First-principles data

a collision-limit estimate on r2SCAN-D4//PBE0-D3(BJ) gives the gas-phase reaction Rh(iPr-amd)(chd) → Rh(chd) + iPr-amd (chd: 1,3-cyclohexadiene, iPr-amd: N,N'-diisopropylacetamidinato) (remark: not checked against measurements; a structure keeps a stray imaginary mode) a log10 of the upper-bound first-order rate constant (s⁻¹) in the high-pressure limit at 200 °C of -24.4, a log10 of the upper-bound first-order rate constant (s⁻¹) in the high-pressure limit at 300 °C of -16.4 and a log10 of the upper-bound first-order rate constant (s⁻¹) in the high-pressure limit at 400 °C of -10.8.
r²SCAN gives V_Cu at the fcc Cu(210) surface (ideal, unreconstructed surface) (remark: not checked against measurements; this ideal face wouldn't be stable in equilibrium) an E^f with respect to bulk of 0.06 eV.
HSE06 predicts that Si at an interstitial site in zinc blende ZnSe in F-43m (remark: a lower state may be missing; a charge may not be stable; this method missed its lab check on levels) has a ZPL for capture of a valence-band hole (initial charge state +1) of 1.54 eV, a Franck–Condon shift for hole capture at charge +1 of 0.84 eV, an avg. phonon energy (h⁺ capture at q = +1) of 20 meV, a HR factor S, lower limit (h⁺ capture, charge state +1) of 42.9, a classical barrier for nonradiative hole capture in charge state +1 of 0.14 eV and an emission peak energy for radiative hole capture in charge state +1 of 0.70 eV.
r²SCAN predicts that the O vacancy in monoclinic HfO$_2$ (O site with 4 Hf ligands, mean bond length 2.20 Å, net spin moment 0 μB when the charge is 0 and 1 μB when it is -1) has a configuration coordinate displacement ΔQ for the 0/-1 transition of 2.16 amu^½ Å and a largest atomic displacement between the 0 and -1 charge states of 0.09 Å.
transition-state theory on r2SCAN+rVV10 predicts that the reaction Mo(cht)(CO)3 → C10H7MoO3* + H* (by C-H scission; Mo(cht)(CO)3 = tricarbonyl(cycloheptatriene)molybdenum) at a full inhibitor layer of 3-hexyne (bound by hexyne → C6H9* + ½ H2; 3.4 per nm²), less one molecule per cell, on clean tungsten (110) surface (surface cell area 1.48 nm², p = 10 Pa) (remark: not checked against measurements; from a constrained structure, not a true saddle; no path to this product was searched; other bonds change too; the top may be a constrained point on the way into the layer; with estimated vibrations) has a log10 of the net rate per site in s⁻¹ at 150 °C, for this reaction in the absence of competing ones of -6.9, a log10 of the net rate per site in s⁻¹ at 250 °C, for this reaction in the absence of competing ones of -6.6 and a log10 of the net rate per site in s⁻¹ at 350 °C, for this reaction in the absence of competing ones of -6.2.
rev-vdW-DF2 gives an adlayer of atomic C on Ru(10-11) (0.93 nm² cell) an average formation energy per adsorbate with respect to CH$_4$ and H$_2$ gases, 1.1 adsorbates/nm² of 0.50 eV, an average formation energy per adsorbate with respect to CH$_4$ and H$_2$ gases, 4.3 adsorbates/nm² of 0.75 eV, an average formation energy per adsorbate with respect to CH$_4$ and H$_2$ gases, 5.4 adsorbates/nm² of 0.92 eV and an average formation energy per adsorbate with respect to CH$_4$ and H$_2$ gases, 7.6 adsorbates/nm² of 1.23 eV.
r2SCAN+rVV10 predicts that layered hexagonal GaN alloyed with Ca and Ti (12.5% and 12.5% of the cation sublattice, respectively), flat layers imposed (unstressed, disorder represented by a single Ga$_{36}$Ca$_6$Ti$_6$N$_{48}$ quasirandom cell) (remark: not checked against measurements) has a unit-cell dimension a of 3.414 Å and a c-axis length of 4.623 Å.
LDA gives anatase TiO2 with 1 Y for Ti and 1 interstitial H in 16 formula units (lowest arrangement found, stress-free, space group Pm, the ideal anatase cell's axes a ≤ b) (remark: not checked against measurements; its symmetry isn't settled; includes local shifts around the defects) a mean Ti polar displacement along the a axis of 0.000 Å, a mean polar displacement Δ_Ti along b of 0.002 Å and a polar displacement parallel to c averaged over titanium sites of 0.003 Å.
ωB97M-V//ωB97X-D3(BJ) predicts that the gas-phase dissociation 1,3,5-C6H3F3 → C6H3F2 (SMILES Fc1c[c]cc(F)c1) + F (parent molecule: 1,3,5-trifluorobenzene) (remark: not checked against measurements) has an energy required to break the bond at T = 0 K of 5.49 eV.
ωB97M-V//PBE0-D3(BJ) gives the gas-phase reaction CHCl3 → CCl3 + H a bond-breaking enthalpy at 298 K of 389.9 kJ mol⁻¹, a Gibbs free energy of reaction at 298 K and 1 bar of 354 kJ mol⁻¹, a Gibbs free energy of reaction at 500 K and 1 bar of 328 kJ mol⁻¹ and a Gibbs free energy of reaction at 700 K and 1 bar of 302 kJ mol⁻¹.
r²SCAN predicts that an O atom (bonded to 3 In and 1 Ga; 2.93 Å from the defect) at interstitial H (charge -1; as a hydroxyl; nearest metals In at 2.6 Å, Ga at 2.8 Å, Ga at 2.8 Å, In at 2.9 Å and Ga at 3.0 Å) in amorphous In-Ga-O with In:Ga = 3:1 (remark: such values missed their lab check; a learned potential made the glass; it may ionize in a larger cell; metals trap two of the electrons, and in HSE06 such forms are almost never as stable as charge +1) has a ¹⁷O quadrupolar coupling constant C_Q of 2.22 MHz and an electric-field-gradient (EFG) asymmetry η of 0.76.
HSE06 gives P on Si's site next to P on Si's site in β-Si3N4 in P63/m (charge -1, spin 1/2, about C1 symmetry, nucleus: N with 2 Si at 1.73 Å and 1 P at 1.76 Å, 1.76 Å from the atom with the most spin) (remark: this charge is never the stable one) a local p-channel spin population (PAW-sphere projection) of 0.024 electrons.
RPBE on rescaled rev-vdW-DF2 geometries predicts that a single Sn_Si defect 1.5 Å beneath the Si-terminated CoSi$_2$(111) surface (remark: the same calculation in rev-vdW-DF2 missed its lab check on pure metals; the thin clean slab is slightly more stable with its upper planes slid; metastable, as the impurity lies lower away from the site) has a substitutional energy of Sn at the Si site (reference states: crystalline α-Sn and Si) of 1.90 eV and a solute segregation energy (zero at the corresponding site 6.1 Å deep, negative where this site is more stable) of 0.10 eV.
B2GP-PLYP-D3(BJ)//ωB97X-D3(BJ) gives the gas-phase dissociative ionization e⁻ + ZrCl3(OtBu) → ZrCl2(OtBu) + Cl⁺ + 2 e⁻ (remark: not checked against measurements) a minimum energy thermochemically required for the reaction at 0 K of 17.96 eV.
optB86b-vdW predicts that AbA-BcB-CaC-AbA-BcB-CaC stacked 6-layer WS$_2$ (anion positions in capital letters, lowest atomic plane first) (remark: not checked against measurements) has an a (fixed at the monolayer value) of 3.168 Å, an E$_b$ per interface of 25.14 meV/Å^2, an electrostatic potential of the top vacuum region relative to the bottom one of -288.1 mV and an out-of-plane 2D polarization (positive upward) of -2.551 pC/m.
HSE06 ΔSCF on r2SCAN+rVV10 geometries gives a Cl atom (bonded to Ga) of intact adsorbed GaCl3 on amorphous InGaZnO4 with 6.9 OH per nm² (coverage 0.86 per nm²) (remark: its lab check passed, but had no case like this; one small patch, and a learned potential made the glass; the surface is metastable, as it has a lower form; at best metastable, as a reacted form is lower) an E$_B$(Cl 2p3/2) (adsorbate-free surface E$_{vac}$ = 0, calibrated to one experimental line) of 204.21 eV.